DFT results

Crystal; Case; Functional; Remark; Result
isolated neutral Sc–Sn atom pair; lowest state identified, spin-unrestricted SCF; scalar-relativistic PBE0; unlike r2SCAN's; number of excess majority-spin electrons at a distance of 2.4 Å 3
isolated neutral N–Co atom pair; lowest state identified, spin-unrestricted SCF; scalar-relativistic r²SCAN; -; "number of excess majority-spin electrons at a distance of 0.125 Å 2; number of excess majority-spin electrons at a distance of 0.15 Å 2; number of excess majority-spin electrons at a distance of 0.2 Å 2; number of excess majority-spin electrons at a distance of 0.25 Å 2; number of excess majority-spin electrons at a distance of 0.3 Å 2; number of excess majority-spin electrons at a distance of 0.35 Å 2"
an isolated pair of neutral Ar and Sr atoms; lowest electronic state found, spin-unrestricted; scalar-relativistic LDA; unlike r2SCAN's; "number of excess majority-spin electrons at a distance of 1 Å 2; number of excess majority-spin electrons at a distance of 1.1 Å 2"
isolated neutral Li–Hg atom pair; lowest state identified, spin-unrestricted SCF; scalar-relativistic LDA; unlike r2SCAN's; number of excess majority-spin electrons at a distance of 0.3 Å 1
isolated neutral Na–Zn atom pair; lowest state identified, spin-unrestricted SCF; scalar-relativistic Hartree-Fock; unlike r2SCAN's; "number of excess majority-spin electrons at a distance of 0.15 Å 3; number of excess majority-spin electrons at a distance of 0.2 Å 3"
isolated neutral Na–P atom pair; lowest state identified, spin-unrestricted SCF; scalar-relativistic PBE0; unlike r2SCAN's; number of excess majority-spin electrons at a distance of 0.15 Å 0.00
an isolated pair of neutral Ru and Pt atoms; lowest electronic state found, spin-unrestricted; scalar-relativistic Hartree-Fock; unlike r2SCAN's; "number of excess majority-spin electrons at a distance of 0.7 Å 4; number of excess majority-spin electrons at a distance of 0.8 Å 4; number of excess majority-spin electrons at a distance of 0.9 Å 4; number of excess majority-spin electrons at a distance of 1.6 Å 4"
isolated neutral Fe–Ni atom pair; lowest state identified, spin-unrestricted SCF; scalar-relativistic r²SCAN; -; "number of excess majority-spin electrons at a distance of 1.5 Å 4; number of excess majority-spin electrons at a distance of 1.6 Å 4; number of excess majority-spin electrons at a distance of 1.8 Å 4; number of excess majority-spin electrons at a distance of 2 Å 4"